crystal & symmetry & system & functional & result \\
\hline
TaW$_{2}$B$_{6}$ & R-3m, rhombohedral & - & PET-OMAD-S (machine-learned potential) & shear modulus (Hill average) 160.0 GPa; Young's modulus (Hill average) 405.5 GPa; highest zone-centre vibration of the computed cell 879.9 cm⁻¹; Poisson's ratio (Hill average) 0.267; longitudinal speed of sound in a polycrystal 6.259 km/s; transverse speed of sound in a polycrystal 3.530 km/s \\
AgAlO$_{2}$ (silver aluminate) & P6$_{3}$/mmc, hexagonal & under +2.25% shear between [11-20] and [0001] & PBE0 & calculated smallest direct gap 4.904 eV \\